Simulation summary

At the r2SCAN+rVV10 shifted to the HSE06 gap level, orthorhombic C5H8ClNO3 (P212121, No. 19) shows a refractive index for 589 nm light polarised parallel to the a-axis of 1.64, a refractive index at 589 nm for light polarized along b of 1.59 and a refractive index along the c axis at 589 nm of 1.60.